Computed values

With DFT-r2SCAN, we obtain for BaRh2InGa (space group P4/nmm, no. 129) an absorptive part of the interband relative permittivity at 3 eV of 8.8 and an absorptive part of the interband relative permittivity at 5 eV of 4.1.
With DFT-r2SCAN, we obtain for Nd2MgGe2 (space group P4/mbm, no. 127) an absorptive part of the interband relative permittivity at 3 eV of 17 and an absorptive part of the interband relative permittivity at 5 eV of 7.8.
Calculations on LaYCu2GeSi (space group P3m1) with DFT-r2SCAN yield an absorptive part of the interband relative permittivity at 3 eV of 11 and an absorptive part of the interband relative permittivity at 5 eV of 9.2.
Calculations on La3Ni2Rh2Ge4 (space group Immm, no. 71) with DFT-r2SCAN yield an absorptive part of the interband relative permittivity at 0.5 eV of 68, an absorptive part of the interband relative permittivity at 0.75 eV of 46, an absorptive part of the interband relative permittivity at 1 eV of 36, an absorptive part of the interband relative permittivity at 1.25 eV of 25, an absorptive part of the interband relative permittivity at 1.5 eV of 16 and an absorptive part of the interband relative permittivity at 2 eV of 13.
With DFT-r2SCAN, we obtain for Mo2RuSi (space group Immm, no. 71) an absorptive part of the interband relative permittivity at 0.5 eV of 22, an absorptive part of the interband relative permittivity at 0.75 eV of 19, an absorptive part of the interband relative permittivity at 1 eV of 22, an absorptive part of the interband relative permittivity at 1.25 eV of 19, an absorptive part of the interband relative permittivity at 1.5 eV of 22 and an absorptive part of the interband relative permittivity at 2 eV of 30.
Calculations on ordered ZrTe0.5Se0.5 (space group P4mm, no. 99) with DFT-r2SCAN yield an absorptive part of the interband relative permittivity at 0.5 eV of 40, an absorptive part of the interband relative permittivity at 0.75 eV of 22, an absorptive part of the interband relative permittivity at 1 eV of 21, an absorptive part of the interband relative permittivity at 1.25 eV of 20, an absorptive part of the interband relative permittivity at 1.5 eV of 20 and an absorptive part of the interband relative permittivity at 2 eV of 17.
Calculations on SrCoZn (space group Imma) with DFT-r2SCAN yield an absorptive part of the interband relative permittivity at 3 eV of 10 and an absorptive part of the interband relative permittivity at 5 eV of 3.5.
Calculations on ScRu5Al4 (space group P4/mmm, no. 123) with DFT-r2SCAN yield an absorptive part of the interband relative permittivity at 0.5 eV of 58, an absorptive part of the interband relative permittivity at 0.75 eV of 27, an absorptive part of the interband relative permittivity at 1 eV of 14, an absorptive part of the interband relative permittivity at 1.25 eV of 7.2, an absorptive part of the interband relative permittivity at 1.5 eV of 5.5 and an absorptive part of the interband relative permittivity at 2 eV of 4.5.